First-principles data

Formula  Space group  Case  Theory  Remark  Result
monoclinic Hf2Ni2SiGe3  Pm, #6  -  DFT (r2SCAN)  -  D(E) averaged from about 0.4 eV below to about 0.4 eV above E_F 0.274 states/eV per atom; ΔH_mix relative to HfNiSi2 (Cmcm) and HfNiGe2 (Cmcm) 8.266 meV/atom
monoclinic BeZn3SeTe3(010) surface  Cm, #8  film 6.2 angstroms in thickness  vdW-DF3-opt1  -  electron affinity χ 3.75 eV
monoclinic BaH4O2Br2(001) surface  C2/c, #15  film 7.6 angstroms in thickness  hybrid DFT (HSE06)  -  electron affinity χ 1.63 eV
HfZrIr2Sb2  P-42m  -  DFT (PBEsol)  -  enthalpy of formation -0.66 eV atom⁻¹
tetragonal ScZrTaO6(100) surface  P4_2nm, #102  film 4.8 angstroms in thickness  DFT (r2SCAN)  -  electron affinity χ 3.58 eV
orthorhombic Sn2GeSiO8  Imm2, #44  -  DFT (LDA)  -  calculated largest spacing between adjacent energy levels near the Fermi level 1.766 eV; calculated HOMO-LUMO gap 1.766 eV
monoclinic Cd9SnSe8  Cm, #8  closely spaced dopants  PBE0-1/3  doubtful: it includes the strain energy of another functional's geometry  pair binding energy (negative = bound) -1.777 eV
orthorhombic Ga4TeSe3  Pmn2_1, #31  Br_Te, site fraction 1/4  r²SCAN+D3(BJ)  -  calculated HOMO-LUMO gap 0.000 eV
orthorhombic Pd5Sn(010) surface  Cmmm, #65  film 11.4 angstroms in thickness  DFT (PBEsol)  -  calculated E_g 0.00 eV
triclinic Ca3Cu8Ga3  P-1, #2  -  MS-PBEl  -  D(E) averaged from about 0.4 eV below to about 0.4 eV above E_F 0.400 states/eV per atom
cubic Mo3Ni  Pm-3n, #223  -  HSEsol  -  D(E) averaged from about 0.4 eV below to about 0.4 eV above E_F 0.775 states/eV per atom
RbLiCl2  Cmcm  S substituting for Cl (4-fold site), 1 in 24  DFT (r2SCAN)  -  substitution energy E_sub 3.23 eV
Y5PtZn4  P4/mmm  (101) surface, 3.5 Å film  DFT (PBEsol)  -  D(E) averaged from about 0.2 eV below to about 0.2 eV above E_F 1.587 states/eV per atom
orthorhombic Sc2Pt3IrGe4  C222, #21  -  DFT (r2SCAN)  -  a-axis length 5.630 Å; cell length b 5.637 Å; unit-cell parameter c 10.90 Å
Sr2Bi3  C2/m  Ag substituting for Bi (9-fold site), 1 in 15  hybrid DFT (HSE06)  doubtful: it includes the strain energy of another functional's geometry  substitution energy E_sub 0.11 eV
orthorhombic Sc2S2Se  Immm, #71  -  MACE-MPA-0 (machine-learned potential)  -  volume 22.9 Å3/atom
tetragonal TaNb4Cu4Si4  I4/m, #87  neutral Va_Nb, 26-site supercell  DFT (PBEsol)  -  D(E) averaged from about 0.4 eV below to about 0.4 eV above E_F 0.419 states/eV per atom
tetragonal Sr2ZnO2I2  I4/mmm, #139  isolated sheet, 2-layer stack  rVV10  -  valence band maximum below the vacuum level 5.43 eV
Ta3MoN4  P2/m  (110) surface, 7.5 Å film  HISS  -  E_vac − E_F 4.45 eV
AlGa3S4Se2  Cm  -  DFT (r2SCAN)  -  bulk modulus K 32 GPa
trigonal TaWMo2N4  P-3m1, #164  -  hybrid DFT (HSE06)  -  D(E) averaged from about 0.4 eV below to about 0.4 eV above E_F 0.290 states/eV per atom
NpPd5Al2  Fmmm  neutral Pd vacancy (12-fold site), 32-atom cell, from the pure elements  DFT (LDA)  -  ΔE_f 2.04 eV
monoclinic Ge7Si  Pm, #6  neutral Va_Ge (site 1 of 14), 32-site supercell  DFT (PBEsol)  -  average nearest-neighbor outward relaxation at the defect site -0.298 Å; displacement d_max of the most displaced host atom 0.587 Å
cubic ThNiPb(110) surface  F-43m, #216  film 13.9 angstroms in thickness  SevenNet-l3i5 (machine-learned potential)  -  surface energy per unit area 1.02 J/m²
RbFeGaF6  P312  neutral F vacancy, 27-atom cell  DFT (r2SCAN)  -  net spin magnetisation per cell 13 Bohr magnetons; maximum site-projected spin moment 3.758 Bohr magnetons
tetragonal ScRhGaAl4  P4/mmm, #123  In_Al, site fraction 1/16  DFT (r2SCAN)  -  a-axis length 4.208 Å; unit-cell parameter c 6.724 Å; average distance from the dopant site to its 11 nearest neighbors 2.890 Å; relative variation of the volume per atom 1.570 %
Ti2ZrMoSe8  -  neutral Va_Ti in a sheet, 24-site supercell  hybrid DFT (HSE06)  -  net spin magnetisation per cell 0.000 Bohr magnetons; maximum site-projected spin moment 0.000 Bohr magnetons
tetragonal AgZnVO4(100) surface  I-4, #82  film 12.6 angstroms in thickness  DFT (r2SCAN)  -  electron affinity χ 4.78 eV
HfSbSe4  C2/m  sheet, 4 layers  optB88-vdW  -  D(E) averaged from about 0.2 eV below to about 0.2 eV above E_F 0.451 states/eV per atom
monoclinic Si2S3O  C2, #5  -  AM05  doubtful: it includes the strain energy of another functional's geometry  ΔH_mix relative to SiS2 (I-42d) and SiO2 (I-42d) 67.12 meV/atom
tetragonal Mg6LaIn2  P4/mmm, #123  -  DFT (r2SCAN)  -  D(E) averaged from about 0.4 eV below to about 0.4 eV above E_F 0.366 states/eV per atom
HfPd3  R-3m  -  DFT (r2SCAN)  -  D(E) averaged from about 0.4 eV below to about 0.4 eV above E_F 0.200 states/eV per atom